Simulation summary

We ran hybrid DFT (HSE06) on FLi5Mg3MoO8 (#157) and found that its calculated Eg^dir is 4.00 eV.